Calculated properties

When the InxGa1−xAs (x = 0.625)/InxAl1−xP (x = 0.75) heterojunction, strained to InP (001) is calculated with HSE06 + spin-orbit coupling, the electron barrier from the first layer into the second is 0.707 eV, the hole barrier from the first layer into the second is 0.516 eV, the calculated first layer's gap is 0.536 eV and the calculated second layer's gap is 1.76 eV.
When cubic scandium fluoride (110) on a tetragonal copper gallium sulfide (101) substrate is calculated with r2SCAN+rVV10 with HSE06 band edges, the valence offset (film less substrate) is -5.40 eV and the conduction offset (film less substrate) is 1.21 eV.
We ran r2SCAN+rVV10 on cubic lithium bromide (100) on top of TiSi2-type RuAl2(111), lattice match 2 and found that its work of separation is 0.473 J/m², its shortest distance across is 2.52 Å and its interface dipole is -0.830 eV.
We ran r2SCAN+rVV10 on cubic titanium nitride (100) on top of orthorhombic perovskite sodium magnesium fluoride (001) and found that its shortest distance across is 2.05 Å and its interface dipole is 0.215 eV.
We ran r2SCAN+rVV10 on orthorhombic RbO(001) on top of monoclinic manganese phosphorus trisulfide (001) and found that its work of separation is 0.360 J/m², its shortest distance across is 3.46 Å and its interface dipole is -2.90 eV.
We ran r2SCAN+rVV10 on Fm-3m ScSb(100) on 4H SiC(10-10) (remark: this method failed a lab check: work of separation) and found that its work of separation is 1.76 J/m².
When cubic gallium arsenide (110) on a cubic calcium oxide (100) substrate is calculated with r2SCAN+rVV10 with HSE06 band edges, the valence offset (film less substrate) is 1.82 eV and the conduction offset (film less substrate) is -2.19 eV.
When trigonal magnesium chloride (0001) on top of monoclinic vanadium pentoxide (001) is calculated with r2SCAN+rVV10, the work of separation is 0.155 J/m², the shortest distance across is 3.18 Å and the interface dipole is 0.0271 eV.
When magnesium zirconium nitride (MgZr3N) (P3m1) is calculated with r²SCAN, the energy of formation is -0.75 eV per atom.
We ran r2SCAN+rVV10 with HSE06 band edges on hexagonal cadmium sulfide (10-10) on a monoclinic CuNbO3(110) substrate and found that its valence offset (film less substrate) is -0.0903 eV and its conduction offset (film less substrate) is -0.140 eV.
When In0.9375Ga0.0625As/In0.75Al0.25As0.875Sb0.125 on In0.875Al0.125As(001) is calculated with HSE06 + spin-orbit coupling, the electron barrier from the first layer into the second is 0.312 eV, the hole barrier from the first layer into the second is -0.0109 eV, the calculated first layer's gap is 0.322 eV and the calculated second layer's gap is 0.623 eV.
When cubic zinc sulfide (110) on an orthorhombic calcium orthostannate (101) substrate is calculated with r2SCAN+rVV10 with HSE06 band edges, the valence offset (film less substrate) is 1.16 eV and the conduction offset (film less substrate) is 0.0878 eV.